BaPbZrHfO6 [Pmmm]
functional: PBEsol
remark: doubtful
conduction-band effective mass: 0.64 m0